Calculated properties

Formula & Space group & Case & Functional & Remark & Result \\
\hline
diamond cubic silicon & Fd-3m, cubic & Y$_{i}$, M$_{tot}$ = 1 μ_B at q = +2, M$_{tot}$ = 2 μ_B at q = +1 & DD-r2SCAN & the spin is unsure; such values missed their lab check & vertical emission energy if radiative (electron capture at charge +2) 0.53 eV; vertical photoionization energy (electron release from charge +1) 0.66 eV; vertical emission energy if radiative (hole capture at charge +1) 0.49 eV; vertical photoionization energy (hole release from charge +2) 0.62 eV \\
Si_2O≡Si dangling bond near the interface in Si(001)/SiO$_{2}$/HfO$_{2}$ & - & 0.6 Å into the Si from interface 1, the upper (001) face of Si against SiO2, total charge 0, reaction: Si• + H2O → Si-OH + H & DFT-HSE06 & one path at one site in one model; the molecule starts bonded to another atom; the released atom ends up bonded, not free; an end point may not be fully relaxed; not checked against measurements & forward barrier 2.09 eV \\
bare Ru(0001) versus methylated amorphous SiO2 (a model of SiOCH), with 2.8 Si-CH3 and 1.4 OH per nm² & - & initial uptake of bis(ethylcyclopentadienyl)ruthenium after the inhibitor diethyl disulfide (100 Pa; a full layer wherever it stays), precursor at 10 Pa & transition-state theory on optB88-vdW//r2SCAN+rVV10 (no better than guessing on published processes) & r2SCAN+rVV10 missed its lab check on sticking probabilities; first steps on ideal surfaces, not a film's selectivity; one patch of a glass that a learned potential made; the limits are for a further step that takes 1 s or no time; the slab may have a lower form; this approach missed its lab check on selectivity; uptake on Ru(0001) is rough; uptake on SiOCH may be too high & lower limit of log10 of the uptake rate on Ru(0001) over that on SiOCH (150 °C) 9.3; upper limit of log10 of the uptake rate on Ru(0001) over that on SiOCH (150 °C) 13.0 \\
bare α-Fe2O3(01-12) & - & reaction Fe* + Hacac(g) → Fe(acac)* + H* (on O) at a top Fe atom (originally bonded to 5 O), 1.35 nm² cell & RPBE//r2SCAN+rVV10 & not checked against measurements & reaction energy of the ligand's uptake -0.35 eV \\
ScRuSi & Pnma & r2SCAN structure, axes b < a < c & DFT-HSE06 & - & ballistic conductance per area (across the (111) plane) 0.590 ×10¹⁵ S/m² \\
gaseous Co(OH)2⁺ & - & quintet, cation of: dihydroxocobalt & ωB97X-D3(BJ) & - & Co-O distance (center to ligand) 1.680 Å; O-Co-O angle 179 degrees \\
electron-induced ion-pair dissociation of gaseous ReO$_{3}$(NH$_{2}$) into NH$_{2}$⁺ and ReO$_{3}$⁻ & - & - & r2SCAN-D4//ωB97X-D3(BJ) & not checked against measurements & thermochemical threshold energy at 0 K 11.88 eV \\
wurtzite AlN with Ca on 16.7% of the cation sites and Hf on 16.7% of the cation sites & - & (0001) film at +1% biaxial strain, one quasi-random Al32Ca8Hf8N48 cell, single domain & r2SCAN+rVV10 & this method missed its lab check & piezoelectric constant d33,f of a clamped film (along its normal) 9.57 pm/V \\
amorphous InGaZnO4 of low density (4.75 g/cm³) & - & In atom (bonded to 5 O; 3.90 Å from the defect) at interstitial H (charge +1; as a hydroxyl; nearest metals Zn at 2.4 Å, In at 2.5 Å, Zn at 2.6 Å, Ga at 3.3 Å and Ga at 3.7 Å) & DFT-r2SCAN & such values missed their lab check, which had only other elements; a learned potential made the glass & quadrupole coupling C_Q of ¹¹⁵In 385 MHz; field-gradient asymmetry η 0.31 \\
initially bare amorphous HfO$_{2}$ surface after substitution of 2 Cl for each of 5.0 O atoms per nm² & - & surface unit cell of 1.20 nm² & r2SCAN+rVV10 & a rebuilt layer, which a real surface needn't reach; one patch of a glass that a learned potential made & mean Bader charge before the modification (surface Hf bonded to 1 Cl of the added atoms) 2.69 e; mean Bader charge after the modification (surface Hf bonded to 1 Cl of the added atoms) 2.67 e; mean length of the intact back bonds to O before the modification (surface Hf bonded to 1 Cl of the added atoms) 2.193 Å; mean length of the intact back bonds to O after the modification (surface Hf bonded to 1 Cl of the added atoms) 2.126 Å \\
gaseous SbI2 & - & name: antimony diiodide & ωB97M-V//ωB97X-D3(BJ) & not checked against measurements; a ground state's spin is unsure; probably a little low, as the bonds to iodine come out too short & anion vertical detachment energy 3.60 eV \\
coincidence interface of Al3Sc(111) with Si-terminated 3C-SiC(111) & - & 4:13 coincidence cell, rotation angle 13.9°, SiC strained by 4.1% and 4.1% & RPBE & not checked against measurements; an idealized interface; the partner is strained, as a thick film wouldn't be & work of cleaving inside the Al3Sc, leaving its interfacial layer attached 1.88 J/m² \\
dissociative electron attachment to gas-phase CoF$_{2}$ yielding F⁻ and CoF & - & - & B2GP-PLYP-D3(BJ)//ωB97X-D3(BJ) & not checked against measurements; a ground state's spin is unsure & thermochemical threshold energy at 0 K 2.16 eV \\
amorphous TiO$_{2}$ with 4.1 OH/nm² & - & tricarbonyl(trimethylenemethane)ruthenium adsorbed on a full inhibitor layer of acetic acid (bound by AcOH + OH* → C2H3O2* + H2O; 4.1 per nm²), 1.46 nm² supercell, gas pressure 10 Pa & transition-state theory on r2SCAN+rVV10 & not checked against measurements; one patch of a glass that a learned potential made; with estimated vibrations & log10 of the equilibrium fractional coverage by the intact molecule, ignoring reactions (250 °C) -6.9 \\
ZrO$_{2}$ in the polar orthorhombic Pca2_1 phase & - & biaxially strained (+3%) (101) film, monodomain state, direction 1 the long axis and direction 3 the polar axis, with P measured from fluorite & DFT-r2SCAN & not checked against measurements & elastic constant C44 68 GPa; elastic constant C55 -31 GPa; elastic constant C66 78 GPa \\
the gas-phase dissociative ionization e⁻ + GaMe(OEt) → GaMe + OEt⁺ (rearranged) + 2 e⁻ & - & - & B2GP-PLYP-D3(BJ)//ωB97X-D3(BJ) & not checked against measurements & thermochemical threshold energy at 0 K 8.65 eV \\